DFT results

Compound, Space group, System, Method, Work function Φ [eV]
anti-rutile Ti₂N, -, (211) surface, DFT-r2SCAN, 3.4
Mg₅Al₂, "Ibam, orthorhombic", (101) surface, DFT-r2SCAN, 3.9
YCu₄Al, "Cmmm, orthorhombic", (131) surface, DFT-r2SCAN, 4.0
HfMnAs, "Pnma, orthorhombic", (101) surface, r2SCAN+rVV10, 3.9